DFT results

r²SCAN+rVV10 with HSE06 band edges predicts that the bcc Na(100)/orthorhombic Ba2PdF6(100) interface (remark: this method failed a lab check: a barrier's change between two metals on one substrate) has a φ_Bn of 1.26 eV and a φ_Bp of 2.77 eV. r²SCAN+rVV10 predicts that Im-3m Fe(110) on R3m GeTe(11-20) has a shortest distance across the interface of 2.35 Å and an interface dipole potential of 0.263 eV.